cubic sodium trichloromercurate (Pm3̄m, No. 221) / r²SCAN / atomic volume 29.0 Å³ per atom
orthorhombic Al4 Ta1 Ti1 (Imma, No. 74) / MACE-MPA-0 (machine-learned potential) / atomic volume 15.9 Å³ per atom